DFT results

Fe impurity at the Sigma 3 (111) symmetric tilt boundary about [11̄0] in bcc Mo, 0.69 nm² per solute atom
functional: RPBE
remark: only its sign in r2SCAN was checked against measurements
solute-induced change in the work of separation per solute atom in the Rice-Wang model, lowest-energy site on either fracture surface (negative = embrittling): 0.31 eV

Ru-doped Cu Σ5 (310)[001] symmetric tilt grain boundary (fcc), 0.81 nm² per solute atom
functional: r2SCAN meta-GGA
remark: only its sign was checked against measurements
solute-induced change in the work of separation per solute atom in the Rice-Wang model, lowest-energy site on either fracture surface (negative = embrittling): 0.21 eV
change in ideal work of separation per area, solute in its most stable free-surface site on either side: 0.04 J/m^2

In at the Σ7 (21-30)[0001] symmetric tilt grain boundary in hcp Ru, one solute atom per 0.61 nm²
functional: r2SCAN meta-GGA
remark: only its sign was checked against measurements; the host has moments that may be an artifact
solute-induced change in the work of separation per solute atom in the Rice-Wang model, lowest-energy site on either fracture surface (negative = embrittling): -1.03 eV
change in ideal work of separation per area, solute in its most stable free-surface site on either side: -0.27 J/m^2